First-principles data

Q: What does ωB97M-V//ωB97X-D3(BJ) give for gaseous IrMe3 (name: trimethyliridium) (remark: not checked against measurements; spin-contaminated)?
A: The anion vertical electron detachment energy (VEDE) is 1.66 eV.

Task: estimate the ωB97M-V//ωB97X-D3(BJ) result for gaseous FeCl (name: iron monochloride) (remark: not checked against measurements).
Answer: anion vertical electron detachment energy (VEDE) 1.80 eV

Q: What does PBE0-D3(BJ)//ωB97X-D3(BJ) give for gaseous RhCl(NH2) (name: amidochlororhodium) (remark: not checked against measurements)?
A: The anion vertical electron detachment energy (VEDE) is 2.32 eV.

Q: What does ωB97M-V//ωB97X-D3(BJ) give for gaseous CF3COOH (name: trifluoroacetic acid) (remark: not checked against measurements; the ion is at best metastable)?
A: The anion vertical electron detachment energy (VEDE) is 1.20 eV.

Q: What does ωB97M-V//ωB97X-D3(BJ) give for gaseous OsBr (name: osmium monobromide) (remark: not checked against measurements)?
A: The anion vertical electron detachment energy (VEDE) is 2.37 eV.

Task: estimate the B2GP-PLYP-D3(BJ)//ωB97X-D3(BJ) result for gaseous Te(iPr) (name: isopropyltellurium) (remark: not checked against measurements; an electronic state is unsure).
Answer: anion vertical electron detachment energy (VEDE) 1.72 eV

Q: What does ωB97M-V//ωB97X-D3(BJ) give for gaseous HfFCl (name: chlorofluorohafnium) (remark: not checked against measurements; spin-contaminated)?
A: The anion vertical electron detachment energy (VEDE) is 1.27 eV.

Q: What does r2SCAN-D4//ωB97X-D3(BJ) give for gaseous InH3(NHMe2) (name: (dimethylamine)trihydridoindium) (remark: not checked against measurements; the ion is at best metastable)?
A: The E(neutral) − E(anion) at the optimised anion geometry (weakly bound fragments) is 1.56 eV.